Calculated properties

the reactant complex of the gas-phase insertion InF3 + SiHCl → In(SiHClF)F2, singlet by PW6B95-D3(BJ)//ωB97X-D3(BJ) (remark: not checked against measurements) -> enthalpy at 298 K relative to the separated reactants -170.0 kJ/mol